- thallium indium disulfide in I4/mcm, tetragonal: DFT (PBEsol) ΔE relative to R-3m 28.35 meV atom⁻¹
- bismuth in Im-3m, cubic: WC (remark: doubtful: it includes the strain energy of another functional's geometry) ΔE relative to R-3m 89.02 meV atom⁻¹
- sodium azide in C2/m, monoclinic: vdW-DF-C09 ΔE relative to R-3m -3.50 meV atom⁻¹